r2SCAN meta-GGA gives Ir10CoAu (C2/m) (remark: doubtful: two programs disagree under PBEsol) a k at 589 nm of 5.739 and a k at 193 nm of 1.916.
optB86b-vdW predicts that a neutral vacant Ba site (next to 4 H) in tetragonal Ba8Sb4OH2 (I4/mmm, #139) (30-atom simulation cell) (remark: doubtful: the moment doesn't fit the electron count, so bands are partly filled on this k-mesh) has a M_tot per cell of 0.662 μ_B and a largest local magnetic moment (spin contribution) of 0.044 μ_B.
rev-vdW-DF2 predicts that a neutral vacant As site in trigonal YCu2As2 (P-3m1, #164) (relative to the pure elements, supercell of 30 atoms) (remark: doubtful: it includes the strain energy of another functional's geometry) has an E_form of 2.58 eV.
HSE06 hybrid DFT predicts that Rb incorporated on the Ba sublattice in tetragonal CsLi2BaBr5 (P4/mmm, #123) (1-in-4 replacement) (remark: doubtful: it includes the strain energy of another functional's geometry) has a substitution energy E_sub of 4.89 eV.
HSE06 hybrid DFT gives a (110)-oriented tetragonal HfPd2Au surface (P4/mmm, #123) (slab thickness = 12.1 Å) (remark: doubtful: it includes the strain energy of another functional's geometry) a surface energy σ of 1.39 J/m2.
DFT (PBEsol) predicts that Cu substituting for Mn (site 2 of 3) in CsMnCl3 (R3m) (1 in 6) (remark: doubtful: the moment doesn't fit the electron count, so bands are partly filled on this k-mesh) has a calculated widest DOS gap near the Fermi level EF of 1.292 eV and a calculated energy gap between occupied and unoccupied states of 0.000 eV.
r2SCAN meta-GGA predicts that a (101)-oriented tetragonal Hf4FeSi surface (P4/mcc, #124) (slab thickness = 8.2 Å) has a ⟨dNN⟩ of 2.580 Å, a geometric slab thickness excluding atomic radii of 6.708 Å and a min. internuclear distance of 2.441 Å.
r2SCAN meta-GGA gives the (100) surface of Co3Ag2Al (C2/m) (8.1 Å film) a vacuum work function of 4.17 eV.
r2SCAN meta-GGA predicts that hexagonal La2Ni2GeAs (P-6m2, #187) has a length of lattice vector a of 4.149 Å and a lattice parameter c of 8.419 Å.
r2SCAN meta-GGA predicts that Ag incorporated on the Pt sublattice (8-fold site) in monoclinic Ca2Pt6Pd2P (Cm, #8) (1-in-18 replacement) has a length of lattice vector a of 5.359 Å, a unit-cell parameter b of 17.41 Å, a lattice parameter c of 4.260 Å, an average of the 8 shortest interatomic distances from the doping site of 2.729 Å and a relative change in mean atomic volume of 0.413 %.
r2SCAN meta-GGA predicts that a neutral K vacancy in KNa2PO3S (Cm) (32-atom cell) has a calculated widest DOS gap near the Fermi level EF of 4.664 eV and a calculated energy gap between occupied and unoccupied states of 0.000 eV.
r²SCAN+SOC gives tetragonal RuSn2 (I4/mcm, #140) a near-Fermi-level density of states (DOS, window half-width ≈ 0.2 eV) of 0.632 states/eV per atom.
HSE06 hybrid DFT gives the (100) surface of K2CaSn2S4 (C2/m) (6.5 Å film) an ionization potential (IP) of 4.59 eV.
r2SCAN meta-GGA gives Ni incorporated on the Au sublattice in trigonal AcAuAsH (P3m1, #156) (1-in-8 replacement) (remark: doubtful) a substitution energy E_sub of -0.38 eV.
r2SCAN meta-GGA predicts that a (010)-oriented orthorhombic TaVGe surface (Pnma, #62) (slab thickness = 6.8 Å) has a ⟨dNN⟩ of 2.485 Å, a geometric slab thickness excluding atomic radii of 5.656 Å and a min. internuclear distance of 2.371 Å.
DFT (PBEsol) predicts that the (11-20) surface of MgZn4S4Te (R3m) (5.9 Å film) has a surface energy σ of 0.43 J/m2.